formula & space group & system & functional & remark & result \\
\hline
Cu2 Hf1 S4 Zn1 & I-4 & - & r2SCAN & doubtful & hole mass (harmonic mean over directions) 1.626 m_e \\
Ga7AlTeSe7 & P3m1 & - & rev-vdW-DF2 & - & hole mass (harmonic mean over directions) 0.277 m_e \\
ordered Zr0.75Ti0.25O2 & P-43m & -1.2% (001) biaxial strain & PBEsol & doubtful & hole mass (harmonic mean over directions) 2.370 m_e \\
wolframite-type indium vanadate & P2/c & +2% (100) biaxial strain & mBJ & - & hole mass (harmonic mean over directions) 1.621 m_e \\
Mg4Nb2O9 & P63/m & - & PBEsol & doubtful & hole mass (harmonic mean over directions) 1.959 m_e \\
F2 O9 Pb2 Ti4 & C2/m & -2% (010) biaxial strain & r2SCAN & - & hole mass (harmonic mean over directions) 1.628 m_e; energy relative to the unstrained cell 6.878 meV/atom; mean in-plane stress, positive in tension -4.167 GPa \\
gallium niobate (GaNbO4) & C2/m & uniaxial strain ∥ [100]: +1.5%, transverse dimensions constant & r2SCAN & doubtful & hole mass (harmonic mean over directions) 2.413 m_e \\
Ge1 O6 Si1 Sn1 & P1 & +1.6% (010) biaxial strain & PBEsol & doubtful & hole mass (harmonic mean over directions) 4.596 m_e \\
B1 Ga3 P4 & Amm2 & - & PBEsol & - & hole mass (harmonic mean over directions) 0.229 m_e \\
Al1 Co1 La2 O6 & R-3 & - & PBEsol+U & - & hole mass (harmonic mean over directions) 2.813 m_e \\
ordered RbMg0.5Cd0.5F3 & Fm-3m & +2% (001) biaxial strain, out-of-plane dimension fixed & PBEsol+D3 & doubtful & hole mass (harmonic mean over directions) 3.152 m_e \\
Be2CuAlTe4 & I-42m & - & MS2 & - & hole mass (harmonic mean over directions) 0.346 m_e \\
Mo2 Se8 Zr1 & P-3m1 & - & mTASK & - & hole mass (harmonic mean over directions) 0.565 m_e \\
C10H7F2N3O & P-1 & external pressure of 1.5 GPa & PBEsol+D3 & - & hole mass (harmonic mean over directions) 2.068 m_e \\
C5H3BrN2Te2 & P1 & external pressure of 4 GPa & r2SCAN+D3(BJ)-ATM & - & hole mass (harmonic mean over directions) 0.414 m_e \\
O8 S2 Sc1 Tl1 & P-3m1 & - & PBEsol & doubtful & hole mass (harmonic mean over directions) 2.963 m_e \\